Calculated properties

Q: What does r2SCAN meta-GGA give for an O atom (bonded to 3 In; 3.79 Å from the defect) at interstitial H (charge -1; as a hydroxyl; nearest metals In at 2.9 Å, In at 2.9 Å, In at 2.9 Å, In at 3.0 Å and In at 3.0 Å) in In₂O₃ (amorphous) (remark: such values missed their lab check; a learned potential made the glass; it may ionize in a larger cell; metals trap two of the electrons, and in HSE06 such forms are almost never as stable as charge +1; includes a lasting rearrangement of the glass)?
A: The ¹⁷O quadrupole coupling constant (C_Q) is -4.79 MHz and the electric-field-gradient (EFG) asymmetry η is 0.89.